Formula & Case & Theory & Remark & Result \\
\hline
Cu adatom on Al(111) & - & transition-state theory on RPBE with r2SCAN+rVV10's prefactor & the same calculation in r2SCAN+rVV10 missed its lab check on barriers; the prefactor is assumed, and may be tenfold off & rate per path of exchange with a surface atom (25 °C) 31000 s⁻¹; rate per path of exchange with a surface atom (100 °C) 1.2e+06 s⁻¹; rate per path of exchange with a surface atom (250 °C) 7.9e+07 s⁻¹; rate per path of exchange with a surface atom (400 °C) 8e+08 s⁻¹ \\
hydroxylated monoclinic HfO₂ (1̄11) with terminal and bridging OH densities of 2.3 and 2.3 nm⁻² respectively & reaction O-H* + SnBr4 → O-SnBr3* + HBr (first ligand exchange), 1.31 nm² cell & rev-vdW-DF2//r2SCAN+rVV10 & not checked against measurements & adsorption energy before reaction (negative if bound) -1.42 eV; reaction energy (from the separated reactants to the separated products) -0.21 eV; reaction energy (from the separated reactants to the separated products, at the best site found) -0.38 eV; reaction energy (from the separated reactants to the adsorbed products, before desorption) -0.77 eV; desorption energy of the gaseous product 0.56 eV \\
Hdmap adsorbed on Al/Cu-terminated θ-CuAl2(101) & Hdmap: 1-dimethylamino-2-propanol & detailed balance with unit sticking on rev-vdW-DF2 & this method missed its lab check on binding energies & log10 of the desorption rate constant in s⁻¹ (200 °C) 3.8; log10 of the desorption rate constant in s⁻¹ (300 °C) 6.3; log10 of the desorption rate constant in s⁻¹ (400 °C) 8.0 \\
the aqueous cleavage of the Si-O bond of Si(OH)F2-OSi(OH)3 (a cluster model of SiO2) by water (helped by NH3) & 3 further explicit waters, etchant at 1 mol/L, associative path & PBE0-D3(BJ)/SMD//B3LYP-D4 & this method missed its lab check; the change with temperature is unreliable & log10 of the Eyring rate per bond in s⁻¹ (80 °C, 1 mol/L of etchant) 5.1 \\